Calculations on a (10-110) slab of Co2 Fe2 Ge1 [#166] (slab: large) with RPBE yield an energy of hydrogen adsorption with the revised Perdew–Burke–Ernzerhof (RPBE) functional of -0.57 eV, an energy of nitrogen adsorption with the revised Perdew–Burke–Ernzerhof (RPBE) functional of -0.81 eV and a ΔE_H* − ΔE_N* (RPBE) of 0.236 eV.
With RPBE, we obtain for a (0001) slab of Dy1 Nd1 [#160] an energy of hydrogen adsorption with the revised Perdew–Burke–Ernzerhof (RPBE) functional of -0.71 eV.